{"formula": "amorphous InGaZnO4 (cooled at 3 K/ps)", "case": "In atom (bonded to 5 O; 1.97 Å from the defect) at an O vacancy (charge +2; the missing O was bonded to 2 In, 1 Ga and 1 Zn; nearest metals In at 2.0 Å, Zn at 2.1 Å, Ga at 2.3 Å, In at 2.8 Å and In at 2.8 Å)", "xc": "r2SCAN meta-GGA", "remark": "not checked against measurements; a learned potential made the glass; includes a lasting rearrangement of the glass; without the cell's charged background, about 0.2 eV higher per unit of positive charge; with the core hole its sign may differ", "In 1s binding energy shift without final-state effects, relative to the In average in the defect-free film [eV]": -0.03, "In 1s BE shift (initial state only, same atom, defective minus pristine) [eV]": -0.03}